Simulation summary

- BiAsSe2Te, sheet: PBEsol average nearest-neighbour interatomic distance 2.819 angstrom, out-of-plane distance between the outermost atoms 6.799 angstrom, unit-cell parameter a 4.010 angstrom, average of the 6 shortest interatomic distances from the Bi site 2.934 angstrom
- InGa [I-4m2], cell parameters taken from PbGa: PBE average nearest-neighbour interatomic distance 2.973 angstrom, average of the 6 shortest interatomic distances from the In site 3.058 angstrom
- Fe₂Co₃Au₃ [P-4m2], cell parameters taken from Fe₂Co₃Cu₃: PBE average nearest-neighbour interatomic distance 2.478 angstrom, average of the 12 shortest interatomic distances from the Au site 2.553 angstrom
- Bi₂AsPO₈ [C2], cell parameters taken from Au₂AsPO₈: PBE average nearest-neighbour interatomic distance 1.733 angstrom, average of the 4 shortest interatomic distances from the Bi site 2.276 angstrom
- GeSiO4 [Pc], +1.5% uniaxial strain along [010], other dimensions held: PBEsol average nearest-neighbour interatomic distance 1.666 angstrom, d_min(O–first shell) 1.619 angstrom, distance from O to its farthest first-shell neighbor 1.756 angstrom
- RhFe [Pm-3m], cell parameters taken from CoFe: PBEsol average nearest-neighbour interatomic distance 2.423 angstrom, average of the 8 shortest interatomic distances from the Rh site 2.423 angstrom
- Ba₂ScNbO₆ [P4/mmm], cell parameters taken from Ba₂YNbO₆: PBE average nearest-neighbour interatomic distance 2.239 angstrom, average of the 6 shortest interatomic distances from the Sc site 2.193 angstrom
- SnGe [F222], -3.6% biaxial strain parallel to (100), zero out-of-plane strain: PBEsol average nearest-neighbour interatomic distance 2.687 angstrom, d_min(Sn–first shell) 2.740 angstrom, distance from Sn to its farthest first-shell neighbor 3.039 angstrom